Calculated properties

| Crystal | Case | Method | Remark | lg θeq for molecular adsorption at 250 °C, with no reactions considered |
|---|---|---|---|---|
| amorphous HfO2 film surface with an areal OH density of 6.7/nm² | (cyclopentadienyl)tris(dimethylamido)hafnium adsorbed on a full inhibitor layer of 1-hexyne (bound by BuCCH + OH* → C6H9* + H2O; 5.0 per nm²), A = 1.19 nm², P = 10 Pa | transition-state theory on HSE06-D3(BJ)//r²SCAN+rVV10 | not checked against measurements; one patch of a glass that a learned potential made; with estimated vibrations | -8.2 |
| Ru (0001), bare | tetrakis(dimethylamido)hafnium adsorbed on a full inhibitor layer of p-toluidine (bound by toluidine → C7H8N* + ½ H2; 1.9 per nm²), less one molecule per cell,, A = 1.57 nm², P = 10 Pa | transition-state theory on r²SCAN+rVV10 | not checked against measurements; with estimated vibrations | 0.0 |
| bare W(110) | tetrakis(dimethylamido)hafnium adsorbed on a full inhibitor layer of 1-octanethiol (bound by OctSH → C8H17S* + ½ H2; 6.1 per nm²), less one molecule per cell,, 1.48 nm² cell, gas at 10 Pa | transition-state theory on rev-vdW-DF2//r²SCAN+rVV10 | not checked against measurements; with estimated vibrations | -11.1 |
| bare (100) face of TiN | trimethylindium adsorbed on a full inhibitor layer of butanethiol (bound by BuSH → C4H9S* + ½ H2; 5.6 per nm²), A = 1.78 nm², P = 10 Pa | transition-state theory on optB88-vdW//r²SCAN+rVV10 | not checked against measurements; its electronic state is in doubt; the reference layer relaxed to a lower form; with estimated vibrations | -8.4 |
| β-Si3N4(0001) with 6.0 OH and 6.0 NH per nm², carrying the product of O-H* + Ru(EtCp)(dmpd) → O-Ru(EtCp)* + Hdmpd | H2 adsorbed, A = 1.50 nm², P = 10 Pa | transition-state theory on r²SCAN+rVV10 | not checked against measurements; includes a rearrangement of the surface; the reference surface relaxed to a lower form; the slab has a lower form | -5.5 |
| amorphous SiO2 after drying, with exposed, strained Si and a free OH coverage of 1.4 per nm² | tricarbonyl(trimethylenemethane)ruthenium adsorbed on a full inhibitor layer of butanethiol (bound by BuSH → C4H9S* + H*; 0.7 per nm²), A = 1.45 nm², P = 10 Pa | transition-state theory on ωB97M-V//r²SCAN+rVV10 | not checked against measurements; one patch of a glass that a learned potential made; the slab has a lower form; with estimated vibrations | -6.9 |
| Cu (111), bare | bis(hexafluoroacetylacetonato)copper adsorbed on a full inhibitor layer of butanethiol (bound by BuSH → C4H9S* + ½ H2; 6.1 per nm²), A = 1.48 nm², P = 10 Pa | transition-state theory on r²SCAN+rVV10 | not checked against measurements; with estimated vibrations | -5.8 |
| Si(100)-(2×1) surface with one OH and one H per dimer and all OH groups aligned on one side of the row | tetrakis(dimethylamido)hafnium adsorbed on a full inhibitor layer of (dimethylamino)trimethylsilane (bound by SiMe3(NMe2) + H* → SiC3H9* + C2H7N; 3.4 per nm²), A = 1.18 nm², P = 10 Pa | transition-state theory on rev-vdW-DF2//r²SCAN+rVV10 | not checked against measurements; with estimated vibrations | -11.1 |
| amorphous WO3 with 4.1 OH per nm² (a model of tungsten's native oxide), carrying the product of O-H* + Mo(NtBu)2(NMe2)2 → O-Mo(NtBu)2(NMe2)* + HNMe2 | H2 adsorbed, A = 1.46 nm², P = 10 Pa | transition-state theory on HSE06-D3(BJ)//r²SCAN+rVV10 | not checked against measurements; one patch of a glass that a learned potential made; the precursor's own reaction is doubtful | -8.2 |
| bare TaN(100), cubic phase, distorted | tricarbonyl(2,3-dimethylbutadiene)ruthenium adsorbed, A = 1.54 nm², P = 10 Pa | transition-state theory on rev-vdW-DF2//r²SCAN+rVV10 | not checked against measurements; a structure isn't fully relaxed; includes a rearrangement of the surface; its electronic state is in doubt; the adsorbed molecule has a nearly broken bond; the ideal slab's distortion is peculiar to this cell | 0.0 |
| GaN(0001), with OH on three in four of the top Ga atoms and H2O on the rest | MoF6 adsorbed, 1.05 nm² cell, gas at 10 Pa | transition-state theory on ωB97M-V//r²SCAN+rVV10 | not checked against measurements; includes a surface proton's move; the polar slab has an unscreened field; the slab has a lower form | -0.3 |
| amorphous Al2O3 film surface with an areal OH density of 7.2/nm² | trimethylindium adsorbed on a full inhibitor layer of aniline (bound by aniline + OH* → C6H6N* + H2O; 4.5 per nm²), A = 1.11 nm², P = 10 Pa | transition-state theory on rev-vdW-DF2//r²SCAN+rVV10 | not checked against measurements; one patch of a glass that a learned potential made; the slab has a lower form; with estimated vibrations | -9.3 |
| a-MoO3 surface (4.1 OH nm⁻²) representing the native oxide of molybdenum | tricarbonyl(trimethylenemethane)ruthenium adsorbed on a full inhibitor layer of bis(dimethylamino)dimethylsilane (bound by SiMe2(NMe2)2 + H* → SiC4H12N* + C2H7N; 2.0 per nm²), A = 1.46 nm², P = 10 Pa | transition-state theory on rev-vdW-DF2//r²SCAN+rVV10 | not checked against measurements; one patch of a glass that a learned potential made; with estimated vibrations | -10.2 |
| model Ru native oxide: disordered RuO2 overlayer on Ru(0001), 3.8 OH per nm² | bis(tert-butylimido)bis(dimethylamido)molybdenum adsorbed, A = 1.57 nm², P = 10 Pa | transition-state theory on r²SCAN+rVV10 | not checked against measurements; includes a change of the surface's moments; one patch of a glass that a learned potential made | 0.0 |
| Si0.5Ge0.5(100), with OH on each dimer's Si and H on its Ge, on alternate sides of the row | tetrakis(dimethylamido)hafnium adsorbed, 1.22 nm² cell, gas at 10 Pa | transition-state theory on ωB97M-V//r²SCAN+rVV10 | not checked against measurements; one random arrangement of the alloy | -9.1 |